| compound | symmetry | system | method | remark | work function [eV] |
|---|---|---|---|---|---|
| MnCuGa | P-6m2 | (11-20) surface, 6.1 Å film | HSEsol | - | 4.52 |
| TiV3(100) slab | No. 129 | 8.9 Å film | DFT (PBEsol) | - | 3.67 |
| Au3In4Sb2 | Immm | (010) surface, 9.4 Å film | HSE06 hybrid DFT | - | 4.47 |
| Ti2NbGe6 | C222 | (001) surface, 20.2 Å film | vdW-DF2 | - | 4.11 |
| NbPd | - | (101) film, about 9 Å thick ({111} on the underlying cubic axes) | DFT (PBEsol) | - | 4.75 |
| CoPt2Cu(100) slab | No. 139 | 7.6 Å film | vdW-DF-C09 | - | 5.08 |
| Zr2PdAl | - | (110) film, about 11 Å thick, with In for the outermost Al | r2SCAN meta-GGA | - | 3.99 |
| HfTiTaPd(110) slab | No. 99 | 6.8 Å film | r2SCAN+SOC | - | 4.22 |
| LaScPt2Zn(100) slab | No. 119 | 6.1 Å film | r2SCAN meta-GGA | - | 3.52 |
| Ba2PdSn6 | P-3m1 | (10-10) surface, 5.9 Å film | r2SCAN+SOC | - | 3.18 |
| Hf2Pt2GaBi | I-42d | (110) surface, 4.5 Å film | MS1 | - | 4.06 |
| La6GaSb2 | P-62m | (10-10) surface, 7.4 Å film | HISS | - | 2.64 |
| Hf8Al(001) slab | No. 139 | 8.5 Å film | optB88-vdW | - | 3.44 |
| Hf6MoAl(100) slab | No. 139 | 6.8 Å film | HSEsol | - | 4.17 |
| LaAuZn2Si(100) slab | No. 44 | 12.7 Å film | r2SCAN+SOC | - | 3.84 |
| La2RhPdGe4(110) slab | No. 38 | 4.6 Å film | HISS | - | 3.74 |
| Cd4FeOSe4(100) slab | No. 82 | 18.1 Å film | v2-sregTM | - | 5.11 |
| Au8Ag3In2(110) slab | No. 65 | 14.0 Å film | r2SCAN meta-GGA | - | 4.59 |
| Ba3Ag2Sn2 | - | thin film exposing the (001) face, about 8 Å thick (on the ordered crystal's own axes), with Si for the outermost Sn | r2SCAN meta-GGA | - | 2.20 |
| ScHfGe4(010) slab | No. 38 | 11.4 Å film | r2SCAN meta-GGA | - | 4.44 |
| Sc2Ni6Si | - | thin film exposing the (0001) face, about 11 Å thick (on the ordered crystal's own axes) | rev-vdW-DF2 | - | 4.73 |
| Sc3Pt2(10-10) slab | No. 164 | 7.9 Å film | r2SCAN meta-GGA | - | 3.86 |
| La2H5(110) slab | No. 141 | 9.7 Å film | MS1 | - | 1.55 |
| Fe2Ir(001) slab | No. 63 | 8.0 Å film | HSE06 hybrid DFT | not the ground state; doubtful | 4.76 |
| TiCoAl(010) slab | No. 63 | 10.4 Å film | MS-PBEl | - | 4.24 |
| Ti3Al(100) slab | No. 139 | 7.9 Å film | r2SCAN meta-GGA | - | 3.98 |
| Y4IrAg3 | P4/mmm | (110) surface, 9.9 Å film | HSE06 hybrid DFT | - | 3.28 |
| NaZrS2(11-20) slab | No. 166 | 3.6 Å film | TM | - | 3.37 |
| MnAu8Cu2 | - | thin film exposing the (110) face, about 8 Å thick (on the ordered crystal's own axes), with Pd for the outermost Au | DFT (PBEsol) | - | 4.82 |
| Mg2CuAl(110) slab | No. 99 | 4.2 Å film | r2SCAN meta-GGA | - | 3.99 |
| Mg4TiPt5(110) slab | No. 123 | 8.3 Å film | r2SCAN meta-GGA | - | 4.20 |
| Ni2Ga2Al | - | thin film exposing the (11-20) face, about 8 Å thick (on the ordered crystal's own axes), with In for the outermost Al | r2SCAN meta-GGA | - | 4.61 |